PBEsol + Boltzmann transport run on fluorite PtAl2(110) with a flat, clean surface, surface area per cell: 148 Å² (remark: the same calculation in r2SCAN missed its lab check on pure metals) finished: drift-momentum loss fraction 1 − p on electron scattering (specular = 0) = 0.358, one surface's contribution to (ρ − ρ_0)d in a thick film, averaged over all current directions = 5.19 μΩ cm nm, excess resistivity × film thickness per surface, thick-film limit, for current flow along [1-10] = 4.07 μΩ cm nm, excess resistivity × film thickness per surface, thick-film limit, for current flow along [001] = 6.33 μΩ cm nm, drift-momentum loss fraction 1 − p on electron scattering, as calculated before relaxation (specular = 0) = 0.284, fully diffuse value of one surface's contribution to (ρ − ρ_0)d in a thick film = 14.49 μΩ cm nm
DFT (r2SCAN) run on 4H-SiC in P6₃mc, No. 186, interstitial nitrogen next to nitrogen incorporated on the carbon sublattice (Nᵢ–N_C), hexagonal C site, spin moment 1 μB in charge state +1 and 0 μB in charge state 0, metastable in charge state +1 (remark: one charge would lose its carrier to a band) finished: generalised configuration coordinate offset ΔQ between the +1 and 0 charge states = 0.87 amu^½ Å, maximum displacement of any atom between the q = +1 and q = 0 geometries = 0.10 angstrom
r2SCAN on HSE06 geometries run on wurtzite GaN, zinc incorporated on the gallium sublattice next to beryllium incorporated on the gallium sublattice (Zn_Ga–Be_Ga), charge -1, spin 1/2, about C1 symmetry, nucleus: Ga with 4 N at 1.94 to 1.97 Å, 3.45 Å from the atom with the most spin finished: nuclear quadrupole coupling constant (NQCC) of gallium-69 = -9.77 MHz, net spin within the atom's Voronoi cell = -0.002 electrons
DFT (r2SCAN) run on zinc-blende ZnS in F-43m, Si on S's site finished: QTAIM charge of the Si atom with the defect in the +4 charge state = 1.31 e, QTAIM charge of the Si atom with the defect in the 0 charge state = -0.22 e, QTAIM charge of the Si atom with the defect in the -2 charge state = -0.22 e
transition-state theory on r2SCAN+rVV10 run on SnO₂ in non-crystalline form, reaction Sn-O + HBr → Sn-Br + H-O of one molecule with one Sn-O bond, scission of a representative 2.05 Å bond, with 6 O around the attacked tin and 3 Sn around the leaving oxygen, whose other bonds lie 102° and 130° from it (remark: not checked against measurements; a learned potential made the glass; other bonds change too; the search is unsure in glasses with a metal; includes a lasting rearrangement of the glass; no tunnelling or back reaction) finished: base-10 logarithm of the per-bond reaction rate in s⁻¹ under equilibrium with the gas phase (p = 1 bar, T = 400 °C) = -32.5, base-10 logarithm of the per-bond reaction rate in s⁻¹ under equilibrium with the gas phase (p = 1 bar, T = 900 °C) = -16.4
r2SCAN+rVV10 run on Y₂O₃ in non-crystalline form, one He atom, at one cell's bottleneck, in a ring of 3 Y and 3 O atoms, centred 1.77 Å from the nearest atom of the undisturbed glass, closest contact He to O 2.06 Å, at the transition state (remark: a learned potential made the glass; bonds of the glass change; counted from a lower form of the glass) finished: highest harmonic normal-mode frequency of the gas species with the glass network fixed = 730 cm^-1, 2nd highest harmonic frequency from the guest-only partial Hessian = 660 cm^-1
RPBE//r2SCAN+rVV10 run on bare Rh(111) following chlorine adsorption, 8.0 × 10¹⁴ cm⁻² Cl added, reaction Cl(g) → Cl(surface), in-plane supercell area: 0.75 nm2 (remark: r2SCAN+rVV10 missed its lab check; r2SCAN+rVV10's magnetism here may be an artefact) finished: integral reaction energy at this coverage, averaged from zero coverage = -2.50 eV
PBEsol on r2SCAN geometries run on ordered In₀.₅Ga₀.₅As, Ga PKA, ZB with CuAu ordering, 4 As nearest neighbours, 144-atom cell, 0 K, PKA direction [-0.41 -1 -0.02], 41° off the nearest-neighbour bond, straight-line miss distance 1.3 Å at the As atom 4.7 Å ahead, single run at 24.8 eV (remark: not checked against measurements) finished: excess energy of the relaxed damaged cell over the undamaged cell = 4.27 eV
TASK on r2SCAN geometries run on 4H-SiC (P63mc) with Se on 1.56% of the Si sites (7.6×10²⁰ cm⁻³), periodic array of neutral dopants, site beside 4 C (quasi-cubic), at the undoped r2SCAN lattice, site symmetry 3m, no spin-orbit coupling (remark: not checked against measurements; another form is close in energy, and other methods may prefer it) finished: conduction band velocity renormalization v/v_undoped at the nominal Fermi level for one electron per dopant (corrected for Brillouin-zone folding) = 0.77, unfolded conduction band (CB) weight at the Fermi level for an electron density equal to the dopant density = 76 %, Se character of the conduction band at the Fermi level corresponding to one electron per dopant = 17 %, projection of the pristine host conduction band onto the atom the dopant replaces, at the Fermi energy assuming one electron per dopant = 0.9 %
r2SCAN+rVV10 run on α-cristobalite SiO2(101) with 4.9 single silanols per nm², band of the bend of OH bonded to Si (mixed with the Si-O stretch of OH bonded to Si; motion of the slab's own bonds; the lower in wavenumber of 2 such; one mode per cell) at the reacting site after the step O-SiMe3* + Sn(NMe2)4 → O-Sn(NMe2)3* + SiMe3(NMe2) (earlier: SiMe3(NMe2) binds at O-H and loses NMe2 as HNMe2), 1.6 nm² cell (remark: not checked against measurements; the product may have lower forms) finished: per-cell infrared absorption intensity for light polarized normal to the surface = 14 km/mol
hybrid DFT (HSE06) run on α-Al2O3 in R-3c, interstitial Ni, charge +1, spin 1/2, about Ci symmetry finished: total aluminum spin population = -0.01 electrons, total nickel spin population = 0.91 electrons, total oxygen spin population = 0.10 electrons
DD-r2SCAN run on ZrSiO4 in I41/amd, Y on Zr's site next to Y on Zr's site, in its lowest form at each charge (remark: the pair may not be bound; not checked against measurements) finished: trap level E_t − E_v (-/2-) = 1.45 eV, dε(-1/-2)/dP, referenced to the VBM = 0 meV/GPa, ∂(E_CBM − ε(-1/-2))/∂P = 27 meV/GPa